Computed values

HSE06 predicts that an oxygen divacancy (V_O–V_O) in monoclinic HfO₂ (charge -1, spin 1/2, on the O site with 4 Hf at a mean 2.20 Å and the O site with 4 Hf at a mean 2.20 Å, about Ci symmetry, nucleus: O with 3 Hf at 2.05 to 2.10 Å, 2.05 Å from the atom with the most spin, mean of 2 alike) has an isotropic part of the ¹⁷O hyperfine tensor of 2.19 MHz, a ¹⁷O anisotropic hfi parameter (A∥ − a)/2 of -1.56 MHz, a ¹⁷O quadrupole coupling constant of -0.77 MHz, an EFG asymmetry parameter η of 0.68, a net unpaired spin inside the atomic Voronoi polyhedron of 0.017 electrons and a p-orbital spin population in the atom's PAW sphere of -0.001 electrons.
B2GP-PLYP-D3(BJ)//ωB97X-D3(BJ) predicts that the gas-phase dissociative electron attachment e⁻ + MoCpH2 → MoH2⁻ + Cp (remark: not checked against measurements) has a thermochemical threshold at 0 K of 2.71 eV.